Calculations on a surface Mg atom (bonded to 5 O, and to N of the adsorbate; 0.3 Å above the adsorbate-free surface's top heavy atom) beside the adsorbed product of the step SiMe3(NMe2) → SiMe3* + NMe2* on bare MgO(100) surface (coverage 0.71 per nm²) with r2SCAN ΔSCF on r2SCAN+rVV10 geometries (remark: its lab check passed, but had no case like this; the product may have lower forms) yield a core-level Mg 2p3/2 binding-energy shift (relative to the substrate's own line) of 0.04 eV, an initial-state part of the Mg 2p3/2 shift (relative to the substrate's own line) of -0.05 eV and a final-state (screening) part of the Mg 2p3/2 shift (relative to the substrate's own line) of 0.09 eV.